First-principles data

At the DFT (r2SCAN) level, Pb₂Cd₂SnS₅ (space group I4mm) ((110) plane strained biaxially by +1%) shows a cell volume per atom of 25 A^3/atom.
According to LAK, LuYAl₆ (space group P4/mmm) has an electronic density of states near the Fermi level (within about 0.2 eV) of 0.299 states/eV per atom.
According to DFT (r2SCAN), CrCo₂ (space group Pnma) has a bulk elastic modulus of 292 GPa.
At the PET-OMat-S (machine-learned potential) level, MnPdS2 (space group R-3m) shows a bulk elastic modulus of 93 GPa.
According to PBEsol+U, HMnOI (space group Cmc2₁) has a net spin moment of 0.0 μ_B/atom.
At the hybrid DFT (HSE06) level, TiAu₄ (space group Pnma) ((001) plane strained biaxially by +1.5%) shows an electronic density of states near the Fermi level (within about 0.4 eV) of 0.314 states/eV per atom and a mean biaxial stress (tension positive) of 3.760 GPa.
At the DFT (PBEsol) level, MnRuZn₄ (space group Immm) (remark: not the ground state) shows a bulk elastic modulus of 146 GPa.
At the DFT (r2SCAN) level, MnFeIr₂Co₂Pb₂ (space group P4̄m2) shows a net spin moment of 1.4 μ_B/atom.
At the hybrid DFT (HSE06) level, Na₂HgSiSSe₃ (space group Cm) shows an E_f of -0.8 eV atom⁻¹.
According to hybrid DFT (HSE06), Sr2ZrTiO6 (space group P4/mmm) has a computed smallest valence-to-conduction band gap at the same k-point of 3.702 eV.
According to hybrid DFT (HSE06), LaY₂ScP₄ (space group Imma) ((001) plane strained biaxially by -1.5%) has a computed electronic band gap of 0.0 eV.
At the SevenNet-0 (machine-learned potential) level, Cs₂GaH₄F (space group P4/mmm) shows an E_f of -0.7 eV atom⁻¹.
According to BEEF-vdW, Ti₄Ta₄TeSe₃ (space group I4mm) has an E_f of -0.6 eV atom⁻¹.
According to GW (G₀W₀@LDA), stannous chloride (space group Pnma) (using the SnBr₂ cell parameters) has a computed smallest valence-to-conduction band gap at the same k-point of 4.383 eV. As measured, unstrained SnCl2 (Pnma) has a band gap of 3.9 eV.
At the hybrid DFT (HSE06) level, AgAu₃Ge (space group C2/c) shows a cell volume per atom of 18 A^3/atom.
According to DFT (PBEsol), KInSe₂ (space group R3̄m) has an E_f of -0.9 eV atom⁻¹.